r²SCAN on HSE06 geometries gives C at an interstitial site in GaAs (gallium arsenide) (charge +1, spin 1/2, about C2v symmetry, nucleus: As with 4 Ga at 2.36 to 2.48 Å, 3.53 Å from the atom with the most spin, mean of 2 alike) a ⁷⁵As nuclear quadrupole coupling constant of 40.8 MHz and a N↑ − N↓ in the atom's Voronoi cell of 0.025 electrons.